Calculated properties

At the GGA-PBEsol level, Al2GaInP4 (P3m1) shows an electron band mass of 0.16 mₑ.

At the GGA-PBEsol level, VHf (P-6m2) shows a mean atomic volume of 17.7 Å³ per atom.

According to LDA, PbSiP2 (P3m1) (remark: doubtful: the gap is so narrow that the bands may be crossed or inverted) has a calculated smallest valence-to-conduction band gap at the same k-point of 0.771 eV.

According to LAK, MoMgO3 (Cmcm) has a near-Fermi-level density of states (DOS, window half-width ≈ 0.2 eV) of 0.604 states/eV per atom.

At the GGA-PBEsol level, InGaCu2Se4 (I-4) (under biaxial strain of -1.2% in the (001) plane) shows a strain energy of 1.499 meV/atom and a mean in-plane stress σ_∥ (positive = tensile) of -0.895 GPa.

According to GGA-PBEsol, Zn2Cd2S3Se (P3m1) (under biaxial strain of -1.5% in the (0001) plane) has a mean atomic volume of 22.3 Å³ per atom.

At the PET-MAD-S 1.6 (machine-learned potential) level, HfSiC2 (P3m1) shows a mean atomic volume of 13.1 Å³ per atom.

At the HSE06 level, sodium lanthanum titanate (I-42m) (under biaxial strain of +2.4% in the (001) plane) shows a calculated smallest valence-to-conduction band gap at the same k-point of 3.429 eV.

According to PET-OMat-S (machine-learned potential), GaInAsSb (R3m) (under biaxial strain of +2% in the (0001) plane) has a mean atomic volume of 31.1 Å³ per atom.

According to GGA-PBE, LiGe2C4 (Amm2) has a formation enthalpy of 0.56 eV atom⁻¹.

At the r²SCAN level, tungsten carbide (P63mc) shows a near-Fermi-level density of states (DOS, window half-width ≈ 0.2 eV) of 0.235 states/eV per atom.

According to SevenNet-l3i5 (machine-learned potential), SiAl2 (P-3m1) has a formation enthalpy of 0.12 eV atom⁻¹.

According to GGA-PBE, Ag4Zr3Ge2 (P-62m) (under biaxial strain of -2% in the (0001) plane) has a mean atomic volume of 18.7 Å³ per atom.

At the PET-OMat-S (machine-learned potential) level, HfNb3O8 (C2/m) shows a mean atomic volume of 12.5 Å³ per atom.

According to r²SCAN, ZrLi4CO6 (C2) (pressurized to 16 GPa) has a length of lattice vector a of 9.071 Å, a cell length c of 5.360 Å, a ρ of 3.496 g/cm^3, a mean nearest-neighbor separation of 1.637 Å and an average distance from the Zr site to its 5 nearest neighbors of 2.016 Å.

At the SevenNet-0 (machine-learned potential) level, PZT 50/50 (P4/mmm) (remark: without LO-TO splitting) shows a highest optical phonon frequency at Γ of 713 1/cm.